Calculated properties

A Ga atom (bonded to 5 O; to 4 O without the defect; 2.39 Å from the defect) at interstitial H (charge -1; as a hydroxyl; nearest metals Ga at 2.4 Å, In at 2.5 Å, In at 2.8 Å, In at 3.2 Å and Zn at 3.3 Å) in a-InGaZnO4 cooled at a rate of 3 × 10¹² K/s was studied in r2SCAN (remark: not checked against measurements; a learned potential made the glass; it may ionize in a larger cell; metals trap two of the electrons, and in HSE06 such forms are almost never as stable as charge +1; includes a lasting rearrangement of the glass; without the cell's charged background, about 0.2 eV higher per unit of positive charge; with the core hole its sign may differ), where its initial-state Ga 1s core-level shift (CLS) from the mean Ga binding energy in the defect-free film equals -0.10 eV and its ΔE_B(Ga 1s, initial state) with respect to the same site in the defect-free cell equals -0.11 eV.
Within r2SCAN, a Ga atom (bonded to 4 O; 3.24 Å from the defect) at an O vacancy holding two H (charge 0; as two H on metals; the missing O was bonded to 3 Ga; nearest metals Ga at 1.8 Å, Ga at 1.8 Å, Ga at 2.5 Å, Ga at 3.1 Å and Ga at 3.5 Å) in non-crystalline Ga2O3 (remark: not checked against measurements; a learned potential made the glass; with the core hole its sign may differ) is found to have an initial-state Ga 1s core-level shift (CLS) from the mean Ga binding energy in the defect-free film of 0.03 eV and a ΔE_B(Ga 1s, initial state) with respect to the same site in the defect-free cell of 0.13 eV.